With r²SCAN, we obtain for La3Te4Br [Pnma] a mean linear thermal expansion at 300 K in the full quasi-harmonic approximation by r2SCAN of 4.5 10⁻⁶/K, a share of the positive part of the expansion at 300 K that modes with a negative Grüneisen parameter cancel, by r2SCAN of 56 %, a lowest thermal expansion in any direction at 300 K by r2SCAN of -23.7 10⁻⁶/K, a highest thermal expansion in any direction at 300 K by r2SCAN of 20.0 10⁻⁶/K and a thermal expansion along the least expanding axis at 300 K by r2SCAN of -23.7 10⁻⁶/K.

With r²SCAN, we obtain for BaNi2P4 [Immm] a mean linear thermal expansion at 300 K in the full quasi-harmonic approximation by r2SCAN of 10.2 10⁻⁶/K and a share of the positive part of the expansion at 300 K that modes with a negative Grüneisen parameter cancel, by r2SCAN of 0.0 %.